Simulation summary

crystal; symmetry; system; theory; result
Bi12SnO20 (bismuth tin oxide); I23; tin vacancy (V_Sn); r²SCAN with HSE06 band edges; "unpaired electron count at charge +3 1; unpaired electron count at charge +2 0.00; unpaired electron count at charge +1 1; unpaired electron count at charge -4 0.00"
Cu2HfTe3; C2/m; Cu on Hf's site; r²SCAN with HSE06 band edges; "unpaired electron count at charge -1 2; unpaired electron count at charge -2 1"